First-principles data

HSE06@PBE run on arsenic telluride, 2D form finished: ionization energy = 4.88 eV
HSE06@PBE run on ordered Mo₀.₇₅W₀.₂₅S₂, 2D form finished: ionization energy = 6.02 eV
rev-vdW-DF2 run on InGaSe2, sheet, +0.75% biaxial strain in its plane (remark: doubtful) finished: ionization energy = 6.12 eV
DFT (PBE) run on SnSe, sheet finished: ionization energy = 4.24 eV
DFT (PBEsol) run on palladium disulfide, 2D form finished: ionization energy = 5.57 eV
r2SCAN meta-GGA run on lead(II) oxide, 2D form finished: ionization energy = 4.74 eV
HSE06 hybrid DFT run on BiInSe₃, 2D form, isotropic in-plane strain of +0.75% (remark: doubtful) finished: ionization energy = 6.26 eV
DFT-LDA run on cadmium fluoride, 2D form, isotropic in-plane strain of +3% finished: ionization energy = 8.69 eV
PBEsol+SOC run on SnSSe, 2D form finished: ionization energy = 6.14 eV
DFT (PBE) run on Bi₄SSe₂Te₃, 2D form (remark: doubtful) finished: ionization energy = 5.67 eV
HSE03 run on cobalt chloride, 2D form, -0.75% uniaxial strain along the shortest lattice vector finished: ionization energy = 7.61 eV
LDA+SOC run on MoW₂Se₆, 2D form finished: ionization energy = 5.23 eV
DFT (PBE) run on ordered HfSe₁.₅S₁.₅, 2D form (remark: doubtful) finished: ionization energy = 5.72 eV
r²SCAN+D3(BJ) run on BiSbSe3, sheet (remark: doubtful) finished: ionization energy = 5.81 eV
r2SCAN meta-GGA run on molybdenum diselenide, 2D form, in the unit cell of MoS₂ finished: ionization energy = 5.34 eV
HSE06 hybrid DFT run on chromium(III) chloride, 2D form, isotropic in-plane strain of +1% finished: ionization energy = 8.43 eV